Simulation summary

Experiment gives Sc2S3 (Fddd) a formation enthalpy of -1171.5 kJ/mol (298 K). DFT (PBEsol) gives discandium trisulfide (#167) an enthalpy of formation of -1.92 eV per atom.
r2SCAN meta-GGA predicts that ordered Al$_{0.5}$In$_{1.5}$S$_2$Se (#8) (remark: doubtful) has a hole effective mass m$_h$* harmonically averaged over directions of 0.937 mₑ.